Calculated properties

| Formula | Symmetry | Functional | Density of states within about 0.4 eV of the Fermi level [states/eV per atom] | Shear modulus (Hill average) [GPa] | Young's modulus (Hill average) [GPa] | Elastic constant C11 [GPa] | Elastic constant C12 [GPa] | Elastic constant C13 [GPa] |
|---|---|---|---|---|---|---|---|---|
| ZrPt6Ag | P4/mmm, No. 123 | BEEF-vdW | 0.825 | 68.48 | 182.9 | 251.0 | 156.7 | 150.2 |